Simulation summary

With PBEsol with a finer k-mesh on r2SCAN+rVV10 geometries, we obtain for a shorted metal-ferroelectric-metal structure of Pca2_1 ZrO2(111) with Ru(0001) as top and bottom electrodes (6 cation planes thick, hcp Ru strained to fit the film, abrupt single-domain model, polarization counted from cubic fluorite, with 1/2 O removed and 1/2 F added for each outermost cation at its top interface, polarized toward the top interface) (remark: not checked against measurements; includes any change in the interface's reconstruction) an energy change from the stoichiometric interface (relative to O2 and F2 at 0 K, uncorrected) of -0.17 eV per O replaced.